Simulation summary

Task: estimate the r2SCAN result for a (110) thin film of LaYInGa (about 8 Å thick, with Sn for the outermost In).
Answer: vacuum work function 3.79 eV

Task: estimate the BEEF-vdW result for an atomically thin sheet of VWS4 (space group Pmma) (1 layer).
Answer: vacuum work function 6.15 eV

Q: What does PBEsol give for a tetragonal V$_5$Mo$_3$(110) slab (space group P4/mmm) (8.5 Å film)?
A: The vacuum work function is 4.72 eV.

Q: What does HSE06 give for a tetragonal HfTiTaPd(110) slab (space group P4mm) (4.6 Å film)?
A: The vacuum work function is 3.92 eV.

Task: estimate the HSE03 result for a (010) thin film of TiRu$_3$Al$_2$ (about 13 Å thick ({110} on the underlying cubic axes), with Ga for the outermost Al).
Answer: vacuum work function 4.68 eV

Q: What does r²SCAN-L give for a hexagonal PdAg$_3$(10-11) slab (space group P6$_3$/mmc) (10.1 Å film)?
A: The vacuum work function is 4.36 eV.

Q: What does HISS give for the (110) surface of Nb5Mo (space group P4/mmm) (9.2 Å film)?
A: The vacuum work function is 4.69 eV.

Task: estimate the SOGGA result for a tetragonal CoPd$_2$(001) slab (space group I4/mmm) (11.1 Å film).
Answer: vacuum work function 4.87 eV

Q: What does r²SCAN+rVV10+SOC give for an orthorhombic Ca$_2$In$_3$(100) slab (space group Fdd2) (8.1 Å film)?
A: The vacuum work function is 3.46 eV.

Q: What does PBEsol give for an orthorhombic Ba$_6$Au$_2$Al(100) slab (space group Fmmm) (5.7 Å film)?
A: The vacuum work function is 2.39 eV.

Q: What does LDA give for a monoclinic Mn$_3$Ga$_2$Al$_2$(100) slab (space group C2/m) (8.1 Å film)?
A: The vacuum work function is 4.61 eV.

Q: What does PBEsol give for the (010) surface of Pd5Te (space group C2/m) (7.9 Å film)?
A: The vacuum work function is 4.58 eV.

Task: estimate the PBEsol result for a monoclinic Fe$_7$Ni$_3$(100) slab (space group C2/m) (12.6 Å film).
Answer: vacuum work function 4.44 eV

Q: What does PBEsol give for the (010) surface of Ba3Pd2Cu2 (space group C2/m) (8.7 Å film)?
A: The vacuum work function is 2.51 eV.

Task: estimate the r2SCAN result for a trigonal Pt$_3$NiAl$_5$(11-20) slab (space group P3m1) (6.2 Å film).
Answer: vacuum work function 4.60 eV

Task: estimate the LDA result for a hexagonal YbHg$_2$(10-11) slab (space group P6/mmm) (10.6 Å film).
Answer: vacuum work function 3.73 eV